Crystal, System, Method, Remark, "Core-level C 1s binding-energy shift (relative to C bonded to 2 H, O and C in gaseous Ta(OEt)5) [eV]"
α-cristobalite SiO₂ (101) with silanol number αOH = 4.9 nm⁻² (single silanols), "C atom (bonded to 2 H, O and C; one of 5 alike) of intact adsorbed Ta(OEt)5, at a coverage of 0.61/nm²", HSE06 ΔSCF on r2SCAN+rVV10 geometries, not checked against measurements, -0.28